Computed values

r2SCAN-D4//ωB97X-D3(BJ) predicts that the gas-phase dissociative ionization e⁻ + SiH2(iPr) → SiH(iPr)⁺ + H + 2 e⁻ (remark: not checked against measurements) has a 0 K thermochemical threshold energy of 10.70 eV.
ωB97M-V/SMD//B3LYP-D4 predicts that Ge–Si bond oxidation in Ge(SiH3)(OH)2-SiH3 (SiGe cluster model) by aqueous Br2 (concerted oxidation with 3 additional explicit waters, etchant concentration 1 mol L⁻¹) (remark: this method missed its lab check) has a ΔGRC relative to isolated reactants (T = 25 °C) of 24.2 kJ mol⁻¹, a ΔG‡ relative to separated reactants (Ge-Br and Si-Br forming, Ge-Si and Br-Br breaking, 25 °C) of 89.2 kJ mol⁻¹ and a Gibbs free energy of the product complex relative to the separated reactants at 25 °C of -286.0 kJ mol⁻¹.